Calculations on potassium dichloroargentate in P$\bar{3}$m1 with PET-MAD-S 1.6 (machine-learned potential) yield a formation enthalpy of -1.40 eV/atom. Calculations on Zn$_{3}$Bi$_{2}$S$_{2}$Cl$_{8}$ in C2/m with r2SCAN+D3(BJ) yield a formation enthalpy of -1.08 eV/atom. With MACE-MPA-0 (machine-learned potential), we obtain for cobalt monosilicide in P6$_{3}$/mmc a formation enthalpy of 0.06 eV/atom. When CoSi (P213) is measured, the formation enthalpy is -100 kJ/mol (298 K). Calculations on Ti$_{2}$PtS$_{4}$Se$_{2}$ in P$\bar{3}$m1 with rev-vdW-DF2 yield a formation enthalpy of -1.03 eV/atom. Calculations on Nb$_{3}$W$_{3}$Co$_{6}$Pt in Cm with r²SCAN (remark: doubtful: it includes the strain energy of another functional's geometry) yield a formation enthalpy of -0.04 eV/atom. With GGA-PBEsol, we obtain for MgReS4 in P2/m a formation enthalpy of -0.55 eV/atom. Calculations on Au2In6Sn in P-3m1 (P3m1 order with 33% unlike pairs) with GGA-PBEsol yield a formation enthalpy of -0.14 eV/atom. Calculations on CSi$_{5}$ in P3m1 with DFT-LDA yield a formation enthalpy of 0.28 eV/atom. With GGA-PBE, we obtain for RuCoPd$_{2}$Si$_{8}$ in P2/m (remark: doubtful: it includes the strain energy of another functional's geometry) a formation enthalpy of -0.29 eV/atom. Calculations on BiRu$_{2}$AlO$_{6}$ in R3 with GGA-PBE yield a formation enthalpy of -1.24 eV/atom. Calculations on GaInO$_{3}$ in R3c with AM05 yield a formation enthalpy of -1.70 eV/atom. Calculations on Au2Sn in P63/mmc with GGA-PBE yield a formation enthalpy of -0.03 eV/atom. With GGA-PBEsol, we obtain for HfZr2NbN4 in Cmmm a formation enthalpy of -1.79 eV/atom. Calculations on Ge$_{2}$SbInTe$_{5}$ in P3m1 (P3m1 configuration, 30% heteroatomic pairs) with PET-OMat-S (machine-learned potential) (remark: doubtful: it includes the strain energy of another functional's geometry) yield a formation enthalpy of -0.15 eV/atom. Calculations on ScB$_{4}$As$_{5}$ in R3m with PET-OMat-S (machine-learned potential) yield a formation enthalpy of -0.03 eV/atom. With r²SCAN, we obtain for tungsten trisulfide in Pm$\bar{3}$m (remark: doubtful: it includes the strain energy of another functional's geometry) a formation enthalpy of -0.01 eV/atom. Calculations on Y3AlN4 in P-43m with revPBE yield a formation enthalpy of -1.36 eV/atom. Calculations on MgHg2Se3 in Immm with GGA-PBEsol yield a formation enthalpy of -0.44 eV/atom. Calculations on BaFe$_{2}$V$_{2}$O$_{9}$ in Cmc2$_{1}$ with PBE+U yield a formation enthalpy of -2.21 eV/atom. Calculations on MnIr$_{2}$NiAl$_{4}$ in Cmmm with PW91 (remark: doubtful: it includes the strain energy of another functional's geometry) yield a formation enthalpy of -0.70 eV/atom. With MACE-MPA-0 (machine-learned potential), we obtain for PbTi$_{2}$ZrO$_{6}$ in P4/mmm a formation enthalpy of -2.48 eV/atom. Calculations on Mn$_{5}$InO$_{7}$ in P6$_{3}$/mmc with PBE+U yield a formation enthalpy of -1.97 eV/atom. With GGA-PBEsol, we obtain for Sn$_{2}$Si$_{3}$ in R3m a formation enthalpy of 0.15 eV/atom. Calculations on HfVAlC in P-6m2 (P3m1 order with 0% unlike pairs) with r²SCAN (remark: doubtful: it includes the strain energy of another functional's geometry) yield a formation enthalpy of -0.62 eV/atom.